{"formula": "NiAsO4", "sg": "I41md", "case": "(110) surface, 13.2 Å film", "xc": "r²SCAN", "valence band maximum below the vacuum level [eV]": 7.53}
{"formula": "trigonal PtAgRbF6", "sg": "P312, #149", "xc": "SevenNet-0 (machine-learned potential)", "C44 [GPa]": 8.58, "νH": 0.358}
{"formula": "pašavaite (Pb2Pd3Te2)", "case": "neutral interstitial B atom (B_i), 28-atom supercell, referenced to the pure elements", "xc": "vdW-DF2", "remark": "doubtful: it includes the strain energy of another functional's geometry", "ΔEf [eV]": 2.36}
{"formula": "tetragonal AuPt", "sg": "P4/nmm, #129", "case": "neutral Au on the Pt site (Au_Pt), 36-atom simulation cell", "xc": "r²SCAN", "N(E) within ~0.4 eV of EF [states/eV per atom]": 0.743}
{"formula": "La3Ni2N3P2", "sg": "I4/mmm", "xc": "SevenNet-0 (machine-learned potential)", "lowest zone-center optical phonon frequency (negative if imaginary) [cm^-1]": 72.43}
{"formula": "hexagonal Ir3NbY2", "sg": "P6_3/mmc, #194", "case": "Ta atom occupying an Y lattice site (Ta_Y), on 1 of 12 sublattice sites", "xc": "GGA-PBEsol", "N(E) within ~0.4 eV of EF [states/eV per atom]": 0.707}
{"formula": "tetragonal ordered Sn0.125Ge0.875", "sg": "P-4m2, #115", "case": "neutral Sn on the Ge site (Sn_Ge) (site 1 of 4), supercell of 32 atoms, under tin-rich conditions", "xc": "r²SCAN+SOC", "remark": "doubtful: it includes the strain energy of another functional's geometry", "ΔEf [eV]": 0.21}
{"formula": "Sc8As3Te3Se", "sg": "R-3m", "case": "neutral Te interstitial, 30-atom cell", "xc": "r²SCAN+SOC", "N(E) within ~0.4 eV of EF [states/eV per atom]": 0.486}
{"formula": "monoclinic CoSeBr", "sg": "C2/m, #12", "case": "2D form, 1L", "xc": "DFT-LDA", "valence band maximum below the vacuum level [eV]": 5.27}
{"formula": "Sn3Ge13", "sg": "Cm", "case": "neutral Ge vacancy (site 6 of 13), 48-atom cell", "xc": "r²SCAN", "mean outward relaxation of the nearest neighbours around the defect [Å]": -0.332, "maximum atomic displacement in the host lattice [Å]": 0.624}
{"formula": "orthorhombic BiInMg2", "sg": "Pmmn, #59", "xc": "HSEsol", "remark": "doubtful", "N(E) within ~0.4 eV of EF [states/eV per atom]": 0.392}
{"formula": "LaPTe", "sg": "Pnma", "case": "(010) surface, 6.0 Å film", "xc": "r²SCAN+D4", "vacuum work function [eV]": 4.11}
{"formula": "hexagonal Zr5BSn3", "sg": "P6_3/mcm, #193", "case": "Bi atom occupying a Sn lattice site (Bi_Sn), on 1 of 12 sublattice sites", "xc": "PET-OMAD-S (machine-learned potential)", "substitutional energy [eV]": 0.40}
{"formula": "(110)-oriented tetragonal Al5CuMn4 surface", "sg": "P4/mmm, #123", "case": "7.8 Å thick film", "xc": "GGA-PBEsol", "net magnetization [Bohr magnetons per atom]": 0.96}
{"formula": "hexagonal Ag2LaMg", "sg": "P6_3/mmc, #194", "xc": "MS-B86bl", "N(E) within ~0.2 eV of EF [states/eV per atom]": 0.840}
{"formula": "(100)-oriented triclinic AuPb2I7 surface", "sg": "P-1, #2", "case": "4.3 Å thick film", "xc": "HSE", "theoretical minimum direct band gap [eV]": 1.627}